Calculated properties

Q: What does r²SCAN + Boltzmann transport with electron-phonon scattering give for cubic InAuLi2 (F-43m) (remark: this method missed its lab check)?
A: The intrinsic (phonon-limited) resistivity ρ at 295 K is 8.94 μΩ·cm and the electron mean free path λ at 295 K, from the ρλ product and the phonon-limited resistivity is 11.0 nm.

Task: estimate the RPBE + Boltzmann transport result for hexagonal IrLi (P-6m2) (remark: the same calculation in r2SCAN missed its lab check).
Answer: ρph along the a axis at 295 K 6.74 μΩ·cm, electrical resistivity due to phonon scattering at 295 K, current along c 1670 μΩ·cm and phonon-limited electrical resistivity at 295 K, averaged over directions 10.1 μΩ·cm

Task: estimate the r²SCAN + Boltzmann transport with electron-phonon scattering result for antiperovskite InNi3N (remark: this method missed its lab check).
Answer: intrinsic (phonon-limited) resistivity ρ at 295 K 25.3 μΩ·cm and electron mean free path λ at 295 K, from the ρλ product and the phonon-limited resistivity 8.08 nm

Q: What does r²SCAN + Boltzmann transport with electron-phonon scattering give for δ-AuSn (P63/mmc) (remark: this method missed its lab check)?
A: The ρph along the a axis at 295 K is 10.7 μΩ·cm, the electrical resistivity due to phonon scattering at 295 K, current along c is 14.7 μΩ·cm, the electron-phonon resistivity ρe-ph at 295 K (inverse of the orientationally averaged conductivity) is 11.7 μΩ·cm and the electron mean free path λ at 295 K, from the ρλ product and the phonon-limited resistivity is 9.40 nm.

Task: estimate the PBEsol + Boltzmann transport result for D019 MoRh3 (P63/mmc) (remark: the same calculation in r2SCAN missed its lab check).
Answer: ρph along the a axis at 295 K 17.4 μΩ·cm, electrical resistivity due to phonon scattering at 295 K, current along c 17.1 μΩ·cm and phonon-limited electrical resistivity at 295 K, averaged over directions 17.3 μΩ·cm

Task: estimate the r²SCAN+SOC + Boltzmann transport result for D022 Ga3Hf (I4/mmm) (remark: the same calculation in r2SCAN missed its lab check).
Answer: ρph along the a axis at 295 K 11.2 μΩ·cm, electrical resistivity due to phonon scattering at 295 K, current along c 12.5 μΩ·cm and phonon-limited electrical resistivity at 295 K, averaged over directions 11.6 μΩ·cm

Task: estimate the r²SCAN + Boltzmann transport with electron-phonon scattering result for full-Heusler SnNi2Lu (remark: this method missed its lab check).
Answer: intrinsic (phonon-limited) resistivity ρ at 295 K 48.5 μΩ·cm and electron mean free path λ at 295 K, from the ρλ product and the phonon-limited resistivity 2.67 nm

Task: estimate the PBEsol + Boltzmann transport result for C40 vanadium disilicide (remark: the same calculation in r2SCAN missed its lab check).
Answer: ρph along the a axis at 295 K 60.5 μΩ·cm, electrical resistivity due to phonon scattering at 295 K, current along c 32.6 μΩ·cm and phonon-limited electrical resistivity at 295 K, averaged over directions 47.1 μΩ·cm

Task: estimate the r²SCAN + Boltzmann transport result for Pt2Mo-type Ni2V (Immm) (remark: this method missed its lab check).
Answer: ρph along the a axis at 295 K 9.44 μΩ·cm, b-axis phonon-limited resistivity at 295 K 13.2 μΩ·cm, electrical resistivity due to phonon scattering at 295 K, current along c 41.8 μΩ·cm and phonon-limited electrical resistivity at 295 K, averaged over directions 14.6 μΩ·cm

Q: What does r²SCAN+SOC + Boltzmann transport give for cubic InCu4Ca (F-43m) (remark: the same calculation in r2SCAN missed its lab check)?
A: The intrinsic (phonon-limited) resistivity ρ at 295 K is 14.5 μΩ·cm, the intrinsic (phonon-limited) resistivity ρ at 373 K is 18.5 μΩ·cm and the intrinsic (phonon-limited) resistivity ρ at 673 K is 33.7 μΩ·cm.

Task: estimate the r²SCAN + Boltzmann transport result for cubic Zn2AuAg (Fm-3m) (remark: this method missed its lab check).
Answer: intrinsic (phonon-limited) resistivity ρ at 295 K 6.49 μΩ·cm, intrinsic (phonon-limited) resistivity ρ at 373 K 8.24 μΩ·cm and intrinsic (phonon-limited) resistivity ρ at 673 K 15.0 μΩ·cm

Task: estimate the RPBE + Boltzmann transport with electron-phonon scattering result for cubic Tl3Ca (Pm-3m) (remark: the same calculation in r2SCAN missed its lab check).
Answer: intrinsic (phonon-limited) resistivity ρ at 295 K 22.0 μΩ·cm and electron mean free path λ at 295 K, from the ρλ product and the phonon-limited resistivity 4.82 nm